Relaxed structures from a DFT study of Rh on Hf's site in HfZrO4 (P-1)

They can include metastable forms and reference structures, such as a clean host or a free molecule. Learned potentials proposed many of the starting structures, and made any amorphous part.

A periodic cell (Hf11O48RhZr12, charge -1), relaxed in DD-RSH-CAM with forces of up to 0.14 eV/Å left:
72
Lattice="-6.0065 5.1987 -5.2178 -6.0416 -5.2094 -5.2139 -3.3502 0.0228 10.493" pbc="T T T"
O -8.589 -0.893 -7.078
Zr -10.287 0.264 -6.748
Hf -7.373 -2.392 -6.308
Hf -7.357 2.814 -6.293
O -9.051 1.705 -5.973
O -10.959 -1.266 -5.338
O -6.266 -3.909 -5.072
O -6.241 1.242 -5.092
O -11.346 1.29 -5.005
O -8.136 -1.697 -4.467
O -8.093 3.508 -4.433
Hf -9.836 -2.823 -4.127
Hf -9.769 2.374 -4.091
Zr -6.885 -0.298 -3.674
Zr -12.065 -0.216 -3.671
O -8.585 0.888 -3.351
O -5.38 -1.455 -2.73
O -10.502 -1.35 -2.722
O -5.356 3.805 -2.735
O -5.799 1.293 -2.465
O -10.903 1.337 -2.425
O -5.993 -4.067 -2.257
O -12.808 -0.896 -1.791
O -7.683 -0.95 -1.824
O -2.525 -0.894 -1.825
O -7.709 4.239 -1.831
Zr -9.346 0.21 -1.485
Zr -4.237 0.181 -1.513
Zr -14.508 0.226 -1.445
Hf -6.466 -2.436 -1.08
Hf -6.465 2.815 -1.079
O -3.045 1.702 -0.79
O -8.215 -3.5 -0.724
O -8.152 1.677 -0.729
O -10.071 -1.26 -0.098
O -4.918 -1.274 -0.108
O -5.35 1.269 0.147
O -10.479 1.293 0.172
O -12.387 -1.7 0.818
O -7.249 -1.694 0.8
O -7.22 3.511 0.798
Hf -8.954 -2.795 1.132
Hf -8.922 2.395 1.128
Zr -6.039 -0.23 1.533
Zr -0.858 -0.172 1.545
Zr -11.256 -0.165 1.557
O -2.603 0.914 1.845
O -12.947 0.972 1.847
O -7.75 -4.283 1.886
O -7.72 0.917 1.868
O -9.631 -1.318 2.521
O -4.478 -1.343 2.507
O -9.575 3.879 2.533
O -10.057 -3.846 2.797
O -4.911 1.346 2.764
O -10.041 1.367 2.783
O -6.785 -0.902 3.414
Zr -8.475 0.237 3.729
Zr -3.329 0.233 3.721
Hf -5.555 -2.362 4.166
Hf -5.572 2.826 4.163
O -7.262 -3.498 4.462
O -7.279 1.715 4.478
O -9.108 -1.262 5.12
O -3.997 -1.256 5.123
O -9.133 3.948 5.147
O -4.481 1.289 5.393
O -6.284 -1.68 6.032
Rh -7.971 -2.694 6.096
Hf -8.041 2.381 6.36
Zr -5.145 -0.208 6.784
O -6.849 0.898 7.097

A periodic cell (Hf11O48RhZr12, charge -2, net moment 1 μB), relaxed in DD-RSH-CAM with forces of up to 0.16 eV/Å left:
72
Lattice="-6.0065 5.1987 -5.2178 -6.0416 -5.2094 -5.2139 -3.3502 0.0228 10.493" pbc="T T T"
O -8.575 -0.958 -7.039
Zr -10.245 0.24 -6.757
Hf -7.365 -2.405 -6.289
Hf -7.345 2.831 -6.282
O -9.035 1.709 -5.962
O -10.963 -1.279 -5.33
O -6.309 -3.922 -5.099
O -6.246 1.33 -5.067
O -11.344 1.293 -5.005
O -8.162 -1.725 -4.422
O -8.094 3.526 -4.431
Hf -9.845 -2.833 -4.124
Hf -9.776 2.382 -4.088
Zr -6.907 -0.276 -3.689
Zr -12.058 -0.22 -3.672
O -8.59 0.899 -3.354
O -10.504 -1.352 -2.723
O -5.402 -1.377 -2.701
O -5.352 3.811 -2.731
O -5.802 1.314 -2.465
O -10.902 1.337 -2.43
O -5.972 -4.055 -2.263
O -12.811 -0.911 -1.801
O -7.704 -0.946 -1.817
O -2.525 -0.887 -1.819
O -7.703 4.245 -1.829
Zr -9.355 0.214 -1.486
Zr -4.254 0.178 -1.525
Zr -14.499 0.25 -1.444
Hf -6.457 -2.424 -1.098
Hf -6.462 2.82 -1.085
O -3.067 1.693 -0.776
O -8.208 -3.496 -0.741
O -8.154 1.684 -0.737
O -10.059 -1.278 -0.119
O -4.909 -1.279 -0.097
O -5.372 1.255 0.147
O -10.47 1.277 0.178
O -12.357 -1.736 0.814
O -7.241 -1.705 0.793
O -7.217 3.501 0.797
Hf -8.953 -2.804 1.124
Hf -8.928 2.396 1.124
Zr -6.048 -0.236 1.543
Zr -0.841 -0.156 1.541
Zr -11.231 -0.203 1.589
O -2.606 0.903 1.847
O -7.754 -4.304 1.85
O -12.87 0.812 1.924
O -7.726 0.913 1.85
O -9.605 -1.338 2.499
O -4.487 -1.344 2.516
O -9.568 3.875 2.54
O -10.05 -3.844 2.783
O -4.917 1.337 2.762
O -10.04 1.371 2.793
O -6.799 -0.897 3.423
Zr -3.327 0.225 3.719
Zr -8.499 0.254 3.733
Hf -5.577 -2.367 4.182
Hf -5.576 2.822 4.154
O -7.223 -3.538 4.41
O -7.284 1.717 4.478
O -3.964 -1.26 5.12
O -9.313 -1.09 5.051
O -9.113 3.972 5.155
O -4.473 1.279 5.379
O -6.232 -1.667 6.036
Rh -7.968 -2.665 6.083
Hf -8.034 2.395 6.371
Zr -5.132 -0.207 6.787
O -6.85 0.897 7.093

A periodic cell (Hf11O48RhZr12, charge -3), relaxed in DD-RSH-CAM:
72
Lattice="-6.0065 5.1987 -5.2178 -6.0416 -5.2094 -5.2139 -3.3502 0.0228 10.493" pbc="T T T"
O -8.537 -0.935 -7.056
Zr -10.191 0.266 -6.811
Hf -7.317 -2.426 -6.286
Hf -7.335 2.828 -6.282
O -8.945 1.63 -5.904
O -6.508 -4.086 -5.293
O -10.966 -1.239 -5.34
O -11.345 1.313 -5.066
O -6.233 1.328 -5.065
O -8.155 -1.729 -4.416
O -8.088 3.513 -4.42
Hf -9.847 -2.818 -4.141
Hf -9.796 2.393 -4.098
Zr -12.059 -0.207 -3.69
Zr -6.931 -0.244 -3.732
Rh -4.446 -2.804 -3.284
O -8.604 0.918 -3.341
O -10.5 -1.35 -2.736
O -5.34 3.874 -2.743
O -5.459 -1.164 -2.63
O -10.926 1.337 -2.458
O -5.794 1.403 -2.47
O -5.956 -3.918 -2.429
O -12.794 -0.906 -1.803
O -7.737 -0.933 -1.814
O -2.488 -0.834 -1.767
O -7.669 4.307 -1.813
Zr -9.365 0.228 -1.497
Zr -4.238 0.229 -1.511
Zr -14.52 0.263 -1.47
Hf -6.449 -2.376 -1.086
Hf -6.459 2.857 -1.091
O -8.198 -3.483 -0.794
O -8.166 1.718 -0.761
O -3.111 1.784 -0.821
O -10.05 -1.29 -0.123
O -4.883 -1.26 -0.084
O -5.381 1.263 0.142
O -10.47 1.247 0.161
O -12.307 -1.803 0.831
O -7.215 -1.722 0.809
O -7.203 3.474 0.814
Hf -8.946 -2.838 1.082
Hf -8.93 2.392 1.111
Zr -0.856 -0.143 1.466
Zr -11.159 -0.267 1.559
Zr -6.035 -0.226 1.557
O -7.786 -4.371 1.754
O -12.867 0.676 1.773
O -7.741 0.886 1.833
O -2.646 0.884 1.806
O -9.551 -1.355 2.492
O -4.48 -1.341 2.518
O -9.581 3.85 2.529
O -10.055 -3.829 2.687
O -4.931 1.347 2.742
O -10.045 1.355 2.783
O -6.764 -0.844 3.472
Zr -3.347 0.208 3.707
Zr -8.504 0.235 3.754
Hf -5.586 2.814 4.141
O -7.314 -3.504 4.238
Hf -5.701 -2.42 4.253
O -7.294 1.729 4.46
O -3.996 -1.265 5.135
O -9.33 -1.093 5.054
O -9.081 3.924 5.152
O -4.47 1.252 5.328
O -6.238 -1.794 6.167
Hf -8.032 2.414 6.373
Zr -5.146 -0.238 6.772
O -6.865 0.868 7.071

A periodic cell (Hf11O48RhZr12, charge -4, net moment 1 μB), relaxed in DD-RSH-CAM with forces of up to 0.16 eV/Å left:
72
Lattice="-6.0065 5.1987 -5.2178 -6.0416 -5.2094 -5.2139 -3.3502 0.0228 10.493" pbc="T T T"
O -8.619 -1.017 -7.037
Zr -10.256 0.239 -6.721
Hf -7.367 -2.44 -6.276
Hf -7.315 2.799 -6.295
O -9.008 1.672 -5.919
O -10.982 -1.276 -5.308
O -6.475 -4.061 -5.222
O -11.336 1.294 -5.004
O -6.218 1.321 -5.002
O -8.195 -1.718 -4.415
O -8.093 3.538 -4.445
Hf -9.851 -2.843 -4.099
Hf -9.771 2.397 -4.071
Zr -6.912 -0.278 -3.699
Zr -12.072 -0.209 -3.651
O -8.583 0.932 -3.321
O -10.525 -1.347 -2.715
O -5.35 3.858 -2.715
O -5.461 -1.215 -2.584
O -10.9 1.356 -2.418
O -5.816 1.377 -2.437
O -5.946 -4.02 -2.303
O -7.798 -1.012 -1.882
O -2.592 -0.953 -1.859
O -12.819 -0.921 -1.81
O -7.719 4.229 -1.823
Zr -9.361 0.222 -1.469
Zr -4.278 0.217 -1.501
Zr -14.51 0.285 -1.406
Hf -6.47 -2.399 -1.128
Hf -6.486 2.834 -1.06
O -8.177 -3.561 -0.735
O -8.12 1.65 -0.695
O -3.081 1.684 -0.709
O -10.052 -1.311 -0.12
O -4.898 -1.299 -0.072
O -5.383 1.26 0.148
O -10.391 1.19 0.203
O -7.3 -1.642 0.635
O -12.364 -1.679 0.807
O -7.245 3.521 0.818
Hf -8.948 -2.819 1.104
Hf -8.94 2.36 1.188
Zr -6.052 -0.281 1.495
Zr -0.847 -0.131 1.518
Zr -11.172 -0.231 1.631
O -7.716 -4.25 1.887
O -7.667 0.921 1.921
O -2.612 0.913 1.885
O -12.795 0.837 2.029
O -9.619 -1.373 2.496
O -4.47 -1.297 2.519
O -9.583 3.84 2.564
O -10.043 -3.853 2.739
O -4.934 1.331 2.781
O -9.965 1.295 2.874
O -6.943 -1.198 3.093
Zr -3.356 0.196 3.744
Zr -8.325 0.126 3.844
Hf -5.58 2.837 4.165
Hf -5.685 -2.357 4.258
O -7.214 -3.611 4.51
O -7.273 1.743 4.505
O -9.376 -1.123 5.061
O -3.987 -1.316 5.162
O -9.09 3.936 5.168
O -6.576 -0.741 5.385
O -4.449 1.28 5.369
Hf -8.037 2.427 6.401
Rh -6.836 -2.426 6.559
Zr -5.204 -0.224 6.757
O -6.804 1.046 7.232

A periodic cell (Hf11O48RhZr12, charge -5), relaxed in DD-RSH-CAM with forces of up to 0.13 eV/Å left:
72
Lattice="-6.0065 5.1987 -5.2178 -6.0416 -5.2094 -5.2139 -3.3502 0.0228 10.493" pbc="T T T"
O -8.584 -0.949 -7
Zr -10.286 0.235 -6.72
Hf -7.383 2.815 -6.35
Hf -7.355 -2.427 -6.271
O -9.06 1.707 -5.95
O -10.985 -1.261 -5.302
O -6.498 -4.064 -5.223
O -11.357 1.289 -5.019
O -6.227 1.307 -5.031
O -8.157 -1.739 -4.375
O -8.072 3.475 -4.399
Hf -9.841 -2.834 -4.096
Hf -9.787 2.395 -4.061
Zr -6.882 -0.277 -3.695
Zr -12.087 -0.213 -3.65
O -8.591 0.895 -3.361
O -10.512 -1.356 -2.714
O -5.34 3.86 -2.713
O -5.434 -1.207 -2.564
O -5.838 1.388 -2.452
O -10.902 1.34 -2.447
O -5.96 -4.01 -2.314
O -7.767 -0.983 -1.851
O -12.812 -0.938 -1.809
O -7.698 4.258 -1.806
O -2.458 -0.712 -1.626
Zr -9.369 0.21 -1.499
Zr -4.263 0.232 -1.486
Zr -14.557 0.245 -1.433
Hf -6.469 -2.401 -1.123
Hf -6.491 2.831 -1.061
O -8.213 -3.521 -0.787
O -8.137 1.67 -0.738
O -3.124 1.796 -0.742
O -10.052 -1.329 -0.129
O -4.899 -1.3 -0.06
O -10.378 1.151 0.146
O -5.377 1.254 0.146
O -7.276 -1.69 0.686
O -12.358 -1.694 0.823
O -7.229 3.479 0.824
Hf -8.967 -2.828 1.089
Hf -8.98 2.38 1.157
Zr -6.056 -0.274 1.519
Zr -0.857 -0.145 1.503
Zr -11.188 -0.2 1.625
O -7.778 -4.339 1.783
O -2.635 0.877 1.84
O -7.695 0.919 1.874
O -12.842 0.8 1.997
O -9.621 -1.36 2.486
O -4.446 -1.293 2.501
O -9.523 3.855 2.584
O -10.042 -3.82 2.737
O -4.941 1.333 2.772
O -9.959 1.283 2.856
O -6.906 -1.098 3.162
Zr -3.375 0.18 3.742
Zr -8.384 0.158 3.805
Hf -5.581 2.82 4.167
O -7.279 -3.624 4.31
Hf -5.739 -2.396 4.339
O -7.269 1.713 4.508
O -9.353 -1.128 5.065
O -3.936 -1.311 5.153
O -9.1 3.926 5.178
O -4.462 1.263 5.361
O -6.533 -0.832 5.501
Hf -8.052 2.417 6.39
Rh -6.605 -2.461 6.687
Zr -5.192 -0.243 6.834
O -6.83 1.034 7.233

A periodic cell (Hf11O48RhZr12, charge +3, net moment 4 μB), relaxed in DD-RSH-CAM with forces of up to 0.10 eV/Å left:
72
Lattice="-6.0065 5.1987 -5.2178 -6.0416 -5.2094 -5.2139 -3.3502 0.0228 10.493" pbc="T T T"
O -8.604 -0.873 -7.141
Zr -10.327 0.174 -6.625
Hf -7.423 -2.336 -6.336
Hf -7.335 2.792 -6.279
O -9.06 1.683 -6.025
O -10.924 -1.308 -5.299
O -6.216 1.265 -5.091
O -6.178 -3.81 -4.987
O -11.344 1.256 -5.008
O -8.143 -1.67 -4.501
O -8.095 3.506 -4.404
Hf -9.795 -2.817 -4.079
Hf -9.775 2.376 -4.124
Zr -6.913 -0.256 -3.695
Zr -12.057 -0.227 -3.658
O -8.582 0.886 -3.375
O -5.406 -1.631 -2.873
O -10.475 -1.339 -2.686
O -5.389 3.769 -2.691
O -5.743 1.211 -2.45
O -10.884 1.343 -2.447
O -6.013 -4.185 -2.215
O -2.519 -0.955 -1.887
O -12.796 -0.875 -1.796
O -7.626 -0.942 -1.831
O -7.748 4.205 -1.803
Zr -14.463 0.209 -1.456
Zr -9.311 0.203 -1.51
Zr -4.162 0.177 -1.486
Hf -6.474 -2.479 -1.083
Hf -6.37 2.672 -1.021
O -8.157 1.724 -0.764
O -2.999 1.662 -0.758
O -8.205 -3.546 -0.71
O -4.915 -1.293 -0.161
O -10.027 -1.228 -0.064
O -10.499 1.332 0.173
O -5.319 1.266 0.165
O -7.21 -1.714 0.799
O -12.408 -1.577 0.814
O -7.212 3.526 0.758
Hf -8.89 -2.793 1.144
Hf -8.905 2.425 1.125
Zr -11.078 -0.214 1.535
Zr -6.037 -0.235 1.526
Zr -0.861 -0.173 1.523
O -13.04 1.148 1.823
O -7.731 -4.279 1.906
O -7.716 0.915 1.854
O -2.591 0.914 1.9
O -9.61 -1.316 2.52
O -4.444 -1.332 2.503
O -9.534 3.893 2.55
O -10.055 -3.855 2.824
O -10.043 1.371 2.768
O -4.933 1.371 2.785
O -6.746 -0.885 3.465
Zr -8.422 0.286 3.728
Zr -3.472 0.315 3.756
Hf -5.508 -2.409 4.084
Hf -5.57 2.878 4.185
O -7.268 -3.452 4.485
O -7.261 1.76 4.494
O -9.118 -1.253 5.105
O -4.13 -1.216 5.176
O -9.145 4.005 5.172
O -4.474 1.354 5.411
Rh -8.067 -2.624 6.078
O -6.499 -1.666 6.058
Hf -8.016 2.396 6.371
Zr -5.039 -0.082 6.866
O -6.794 0.91 7.099

A periodic cell (Hf11O48RhZr12, charge +5, net moment 2 μB), relaxed in DD-RSH-CAM with forces of up to 0.13 eV/Å left:
72
Lattice="-6.0065 5.1987 -5.2178 -6.0416 -5.2094 -5.2139 -3.3502 0.0228 10.493" pbc="T T T"
O -8.568 -0.906 -7.037
Zr -10.254 0.133 -6.598
Hf -7.342 2.787 -6.317
O -9.07 1.684 -6.065
O -10.96 -1.305 -5.262
O -11.343 1.27 -5.052
O -6.202 1.287 -5.114
O -6.25 -3.776 -4.916
O -8.101 3.472 -4.451
O -8.163 -1.685 -4.424
Hf -9.785 2.401 -4.144
Zr -6.824 -0.126 -3.654
Zr -11.951 -0.127 -3.606
O -8.605 0.829 -3.448
O -5.417 -1.617 -2.853
O -10.454 -1.368 -2.679
O -5.333 3.834 -2.713
O -10.886 1.331 -2.466
O -5.746 1.275 -2.486
O -6.026 -4.066 -2.244
O -2.517 -0.931 -1.884
O -12.763 -0.908 -1.82
O -7.582 -0.845 -1.817
O -7.637 4.294 -1.76
Zr -14.43 0.143 -1.474
Zr -9.301 0.193 -1.501
Zr -4.13 0.206 -1.492
Hf -6.439 2.749 -1.133
Hf -6.482 -2.342 -1.023
O -8.197 1.732 -0.757
O -8.168 -3.477 -0.741
O -3.01 1.684 -0.734
O -10.001 -1.238 -0.059
O -4.889 -1.245 -0.129
O -10.565 1.285 0.165
O -5.397 1.297 0.157
O -7.207 -1.683 0.83
O -12.379 -1.597 0.821
O -7.27 3.532 0.801
Hf -8.873 -2.81 1.126
Hf -9.049 2.339 1.133
Hf -3.892 2.311 1.158
Zr -11.08 -0.252 1.543
Zr -0.938 -0.264 1.521
Zr -6.031 -0.204 1.561
O -13.097 1.101 1.843
O -7.71 -4.339 1.857
O -2.595 0.915 1.86
O -7.717 0.975 1.873
O -9.612 -1.36 2.523
O -4.465 -1.355 2.507
O -9.551 3.846 2.541
O -10.086 1.326 2.749
O -10.024 -3.899 2.825
O -4.91 1.329 2.781
O -6.769 -0.88 3.479
Zr -3.325 0.24 3.748
Zr -8.419 0.292 3.736
Hf -10.705 -2.401 4.113
Hf -5.537 -2.396 4.078
Hf -5.521 2.833 4.185
O -7.326 -3.453 4.468
O -7.24 1.755 4.495
O -9.162 -1.248 5.134
O -4.124 -1.263 5.182
O -9.151 4.001 5.16
O -4.422 1.32 5.402
Rh -8.097 -2.628 6.077
O -6.518 -1.686 6.06
Hf -7.982 2.43 6.343
Zr -5.043 -0.094 6.841
O -6.796 0.909 7.091

A periodic cell (Hf11O48RhZr12, charge +5, net moment 6 μB), relaxed in HSE06 with forces of up to 0.18 eV/Å left:
72
Lattice="-6.0065 5.1987 -5.2178 -6.0416 -5.2094 -5.2139 -3.3502 0.0228 10.493" pbc="T T T"
O -8.56 -0.89 -7.023
Zr -10.274 0.136 -6.609
Hf -7.343 2.785 -6.317
O -9.087 1.704 -6.093
O -10.955 -1.304 -5.254
O -11.362 1.269 -5.06
O -6.217 1.279 -5.122
O -6.232 -3.776 -4.913
O -8.142 -1.702 -4.399
O -8.081 3.438 -4.413
Hf -9.793 2.399 -4.148
Zr -6.82 -0.146 -3.659
Zr -11.958 -0.141 -3.613
O -8.627 0.78 -3.493
O -5.396 -1.657 -2.839
O -10.442 -1.368 -2.665
O -5.325 3.825 -2.705
O -10.895 1.339 -2.479
O -5.762 1.277 -2.489
O -6.036 -4.064 -2.251
O -2.512 -0.912 -1.853
O -12.755 -0.89 -1.8
O -7.558 -0.822 -1.786
O -7.613 4.334 -1.727
Zr -14.445 0.143 -1.482
Zr -9.312 0.188 -1.499
Zr -4.14 0.221 -1.478
Hf -6.44 2.75 -1.124
Hf -6.487 -2.361 -1.015
O -8.203 -3.444 -0.76
O -8.216 1.761 -0.797
O -3.008 1.707 -0.748
O -4.881 -1.249 -0.119
O -9.994 -1.24 -0.045
O -5.394 1.297 0.146
O -10.573 1.282 0.151
O -12.38 -1.601 0.842
O -7.259 3.504 0.822
O -7.195 -1.715 0.863
Hf -8.89 -2.812 1.135
Hf -9.05 2.353 1.122
Hf -3.88 2.328 1.157
Zr -0.923 -0.257 1.525
Zr -11.081 -0.24 1.553
Zr -6.02 -0.206 1.554
O -7.743 -4.381 1.814
O -2.602 0.902 1.836
O -7.722 0.97 1.838
O -13.111 1.112 1.845
O -9.596 -1.35 2.539
O -4.438 -1.35 2.51
O -9.553 3.844 2.545
O -10.087 1.332 2.744
O -10.044 -3.887 2.823
O -4.921 1.336 2.774
O -6.751 -0.86 3.476
Zr -8.417 0.294 3.729
Zr -3.341 0.245 3.755
Hf -10.695 -2.386 4.13
Hf -5.533 -2.389 4.076
Hf -5.52 2.834 4.188
O -7.324 -3.443 4.427
O -7.253 1.776 4.474
O -4.109 -1.258 5.178
O -9.116 -1.249 5.152
O -9.148 4.003 5.165
O -4.449 1.318 5.402
Rh -8.048 -2.635 6.092
O -6.486 -1.718 6.054
Hf -7.994 2.426 6.342
Zr -5.068 -0.114 6.833
O -6.825 0.889 7.075

A periodic cell (Hf11O48RhZr12, charge +5, net moment 4 μB), relaxed in DD-RSH-CAM with forces of up to 0.26 eV/Å left:
72
Lattice="-6.0065 5.1987 -5.2178 -6.0416 -5.2094 -5.2139 -3.3502 0.0228 10.493" pbc="T T T"
O -10.533 1.164 -8.41
O -8.536 -0.863 -7.122
Zr -10.221 0.083 -6.531
Hf -7.369 2.778 -6.298
O -9.027 1.636 -5.997
O -10.897 -1.349 -5.247
O -6.182 1.36 -5.091
O -11.347 1.226 -5.045
O -6.378 -3.631 -4.928
O -8.189 -1.641 -4.46
O -8.13 3.507 -4.473
Hf -9.807 2.383 -4.136
Zr -12.028 -0.235 -3.65
Zr -6.853 -0.055 -3.669
O -8.618 0.849 -3.423
O -5.467 -1.547 -2.935
O -10.478 -1.381 -2.673
O -5.333 3.796 -2.666
O -10.887 1.333 -2.45
O -5.754 1.261 -2.461
O -5.716 -4.064 -2.392
O -2.536 -0.957 -1.924
O -12.773 -0.897 -1.775
O -7.596 -0.883 -1.84
O -7.667 4.25 -1.849
Zr -14.491 0.038 -1.555
Zr -9.318 0.184 -1.515
Zr -4.143 0.228 -1.484
Hf -6.46 -2.368 -1.058
Hf -6.473 2.78 -1.056
O -8.199 1.703 -0.758
O -8.08 -3.555 -0.728
O -3.009 1.686 -0.739
O -4.88 -1.294 -0.177
O -9.952 -1.263 -0.078
O -5.351 1.238 0.165
O -10.566 1.29 0.182
O -7.182 -1.695 0.775
O -12.34 -1.568 0.817
O -7.222 3.528 0.785
Hf -8.833 -2.836 1.114
Hf -8.899 2.389 1.109
Hf -3.877 2.297 1.169
Zr -10.945 -0.289 1.526
Zr -0.919 -0.281 1.544
Zr -6.023 -0.23 1.547
O -7.702 0.905 1.871
O -2.529 0.962 1.894
O -7.668 -4.257 1.959
O -9.558 -1.397 2.499
O -4.452 -1.347 2.509
O -9.535 3.867 2.536
O -10.047 -3.917 2.811
O -10.037 1.334 2.76
O -4.891 1.308 2.787
O -6.788 -0.965 3.481
Zr -3.296 0.228 3.738
Zr -8.395 0.326 3.739
Hf -10.737 -2.39 4.076
Hf -5.454 -2.381 4.081
Hf -5.502 2.825 4.19
O -7.21 1.753 4.508
O -7.395 -3.43 4.593
O -9.217 -1.144 5.066
O -4.113 -1.258 5.174
O -9.155 4.039 5.183
O -4.386 1.319 5.391
O -6.548 -1.672 6.04
Rh -8.242 -2.533 6.054
Hf -7.961 2.464 6.379
Zr -5.077 -0.097 6.82
O -6.782 0.953 7.109
